[r2SCAN] NaCu5S3 (C2/c): net magnetization = 0.00 μB/atom
[HSE06] AlTe (P6₃/mmc, no. 194): net magnetization = 0.00 μB/atom